Computed values

According to r2SCAN, CaLaPt₈B₂ (calcium lanthanum platinum boride) (P6/mmm) has a La 5d orbital occupancy per atom of 2.0, an occupied La 5d band center relative to the Fermi level of -4.07 eV, a La 4f orbital occupancy per atom of 0.2, an occupied La 4f band center relative to the Fermi level of -3.03 eV, a Pt 5d orbital occupancy per atom of 9.0 and an occupied Pt 5d band center relative to the Fermi level of -3.46 eV. At the r2SCAN+U level, Ac₃Al₂VO₉ (actinium aluminum vanadium oxide) (P3̄m1) shows an energy above hull (E_hull) of 3 meV/atom, a crystal density of 8.68 g/cm3 and a DFT+SOC formation energy of -3.536 eV per atom. According to r2SCAN+rVV10, P (C2/m) has a CBM effective mass of 0.62 m0. Experiment gives P (black phosphorus, Cmce) an electron mass of 0.291 m_e (single crystal, cyclotron mass, field perpendicular to ac plane, 1.3-3.2 meV, cyclotron resonance). At the r2SCAN level, Ti₃CuZn₁₂ intermetallic (P4/mmm) shows a Cu-site Vzz of -0.26 ×10²¹ V/m², an electric field gradient asymmetry η at the copper nucleus of 0.00, a Cu quadrupolar coupling constant CQ (absolute value) of 1.37 MHz and a position of the highest-frequency peak in the copper NQR spectrum of 0.685 MHz.